Calculated properties

We ran r²SCAN on HSE06 geometries on an Os_i center in c-silicon (charge +1, spin 1/2, about D2d symmetry, nucleus: Si with 4 Si at 2.33 to 2.39 Å and 1 Os at 2.46 Å, 2.46 Å from the atom with the most spin, mean of 4 alike) (remark: sensitive to the k-mesh) and found that its Voronoi atomic spin population ρ is 0.077 electrons.